Simulation summary

Compound; Space group; System; Functional; Result
vanadium ruthenium nitride V₂RuN; P6₃/mmc, hexagonal; point defect Vac_N[0]; r²SCAN; net moment change per monovacancy (ΔM_vac) 1.52 μB
gadolinium yttrium oxide Gd₃YO₆; R3̄, rhombohedral; -; HSE06; "largest local moment 6.86 μB; saturation magnetic polarisation J_s 0.00 T; min(E_non-FM) − E_FM -2 meV per magnetic atom"